{"formula": "Ru adatom on bare InAs(110)", "xc": "r2SCAN+rVV10", "remark": "the adatom is metastable, as it's lower once it enters or rearranges the surface; functionals disagree on its spin", "closest As separation at the energetically most favourable adsorption site [Å]": 2.27, "perpendicular height over the clean surface's highest atom, in the most favorable site [Å]": 1.00, "Bader charge at the preferred adsorption site [e]": -0.15, "absolute Hirshfeld spin moment of the adatom at its most stable site [μ_B]": 1.66}